PBEsol gives CaZn3O4 in R3m, rhombohedral an average electron effective mass of 0.21 mₑ. r²SCAN predicts that SnGeSiO6 in P2 has an average electron effective mass of 0.48 mₑ.